When KAlSeS (P-1, triclinic) (P-1 chemical order, 43% hetero-pairs) is calculated with TM (remark: doubtful: it includes the strain energy of another functional's geometry), the formation energy is -1.23 eV atom⁻¹.

When aluminium sulfide (Al2S3) (I41md, tetragonal) (cell parameters taken from Al2Se3) is calculated with MACE-MPA-0 (machine-learned potential), the bulk modulus is 18 GPa.

When CsHI2 (I4/mcm, tetragonal) is calculated with r²SCAN+SOC, the electron band mass is 0.68 m₀.

We ran DFT-r2SCAN on Cs2HfF4Cl2 (C2/m, monoclinic) and found that its theoretical minimum vertical band gap is 6.456 eV.